Crystal & Space group & Case & Method & Remark & Surface formation energy [J m⁻²] \\
\hline
Fr₅AuBr₄ & I4/mmm, no. 139 & (100)-oriented surface, 5.2 Å film & DFT (r2SCAN) & - & 0.2 \\
HfZrTa₂Si₂ & I4mm, no. 107 & (100)-oriented surface, 7.6 Å film & PET-OMat-S (machine-learned potential) & - & 2.3 \\
Rb₃O₄F & I4/mmm, no. 139 & (100)-oriented surface, 10.1 Å film & DFT (PBEsol) & - & 0.3 \\
Mn3Al2B2 & Cmmm & (100) surface, 4.3 Å film & hybrid DFT (HSE06) & doubtful: it includes the strain energy of another functional's geometry & 1.5 \\
MoFe₂Al & Fm3̄m, no. 225 & (110)-oriented surface, 8.2 Å film & DFT (r2SCAN) & not the ground state; doubtful: it includes the strain energy of another functional's geometry & 2.5 \\
CoCu₂ & I4/mmm, no. 139 & (001)-oriented surface, 5.5 Å film & MEAM (force field) & - & 1.4 \\
Hf₂PtNiSi₂ & R3m, no. 160 & (112̄0)-oriented surface, 8.3 Å film & hybrid DFT (HSE06) & doubtful: it includes the strain energy of another functional's geometry & 2.4 \\
MnSe₂O₅ & C2/c, no. 15 & (001)-oriented surface, 7.6 Å film & MACE-MPA-0 (machine-learned potential) & - & 0.2 \\
AgCuAl & I4mm, no. 107 & (100)-oriented surface, 7.8 Å film & DFT (PBEsol) & - & 1.5 \\
AuAg4Al & Cmmm & (010) surface, 12.5 Å film & EAM (force field) & - & 0.9 \\
IrCo₂Ni₂Al₅ & P4mm, no. 99 & (110)-oriented surface, 8.2 Å film & PET-OMat-S (machine-learned potential) & - & 1.8 \\
Au3In4Bi3 & P3m1 & (11-20) surface, 6.7 Å film & DFT (r2SCAN) & - & 0.4 \\
BaZn₃Ga & I4mm, no. 107 & (100)-oriented surface, 4.5 Å film & DFT-LDA & doubtful: it includes the strain energy of another functional's geometry & 0.9 \\
Ba2ThAg2Se5 & C2/m & (010) surface, 4.3 Å film & r²SCAN+SOC & doubtful: it includes the strain energy of another functional's geometry & 0.5 \\
monoclinic Cu₂SiS₃ & - & (010)-oriented surface, 11.0 Å film & DFT (PBEsol) & - & 0.5 \\
ScIn2N3 & Immm & (010) surface, 11.6 Å film & DFT (r2SCAN) & - & 1.0 \\
ScAgZn₂ & Fm3̄m, no. 225 & (110)-oriented surface, 9.0 Å film & DFT (PBEsol) & - & 1.3 \\
rhombohedral KO₃I & - & (112̄0)-oriented surface, 6.2 Å film & DFT (PBEsol) & - & 0.2 \\
Co₅Ga₄Al & P4/mmm, no. 123 & (101)-oriented surface, 11.1 Å film & DFT (PBEsol) & - & 2.6 \\
Sc₄TiIr₅ & P4/mmm, no. 123 & (110)-oriented surface, 8.7 Å film & DFT-LDA & doubtful: it includes the strain energy of another functional's geometry & 2.4 \\
CuHgSI & Pna2₁, no. 33 & (010)-oriented surface, 8.3 Å film & DFT (r2SCAN) & - & 0.3 \\
Zn5SSe2Te2 & Cm & (010) surface, 6.1 Å film & SOGGA & doubtful: it includes the strain energy of another functional's geometry & 0.4 \\
RbScS₂ & R3̄m, no. 166 & (112̄0)-oriented surface, 5.7 Å film & HISS & doubtful: it includes the strain energy of another functional's geometry & 0.7 \\
RuRh₄Al₅ & P4/mmm, no. 123 & (110)-oriented surface, 4.2 Å film & HSE12 & doubtful: it includes the strain energy of another functional's geometry & 2.5 \\